crystal & system & theory & remark & ¹⁷O C_Q [MHz] \\
\hline
amorphous-phase InGaZnO4 & O atom (bonded to 1 In and 3 Zn; 3.75 Å from the defect) at an O vacancy holding two H (charge +2; as one H on metal and a hydroxyl; the missing O was bonded to 1 Ga and 3 Zn; nearest metals Zn at 1.8 Å, Zn at 1.9 Å, Zn at 2.7 Å, Ga at 3.1 Å and In at 3.4 Å) & HSE06 on r2SCAN geometries & such values missed their lab check; a learned potential made the glass & 2.82 \\